First-principles data

ZrSiO4 (space group I41/amd), P on Si's site | HSE06 | total magnetic moment in charge state +1: 0 μ_B | total magnetic moment in charge state -1: 0 μ_B
LaSi2P6 (space group Cmc21), (110) surface, ending in P over 2 P, from the bulk band edges | HSE06 | conduction band minimum below the vacuum level: 3.8 eV